Computed values

Al4InPt3Y2 (space group P-4m2) was studied in DFT (r2SCAN), where its electrons per atom (filled shells, Y 4d) equals 2.0, its band centre from the Fermi level (filled shells, Y 4d) equals -2.33 eV, its electrons per atom (filled shells, Pt 5d) equals 9.0, its band centre from the Fermi level (filled shells, Pt 5d) equals -3.84 eV, its electrons per atom (filled shells, In 5s) equals 0.9 and its band centre from the Fermi level (filled shells, In 5s) equals -6.88 eV. Within DFT (r2SCAN), Au2Pd3La (space group P6/mmm) is found to have an electrons per atom (filled shells, Au 5d) of 9.6 and a band centre from the Fermi level (filled shells, Au 5d) of -4.73 eV. Within r2SCAN+rVV10, EuCeP2 (space group R-3m) is found to have an electrons per atom (filled shells, Ce 5d) of 2.2, an electrons per atom (filled shells, Ce 4f) of 0.9, a band centre from the Fermi level (filled shells, Ce 4f) of -1.01 eV, an electrons per atom (filled shells, Eu 5d) of 1.6, an electrons per atom (filled shells, Eu 4f) of 6.8 and a band centre from the Fermi level (filled shells, Eu 4f) of -0.30 eV. Zn2RhLa (space group Cmcm) was studied in DFT (r2SCAN), where its electrons per atom (filled shells, La 5d) equals 2.6, its band centre from the Fermi level (filled shells, La 5d) equals -2.46 eV, its electrons per atom (filled shells, La 4f) equals 0.2, its band centre from the Fermi level (filled shells, La 4f) equals -1.65 eV, its electrons per atom (filled shells, Rh 4d) equals 8.6 and its band centre from the Fermi level (filled shells, Rh 4d) equals -2.39 eV.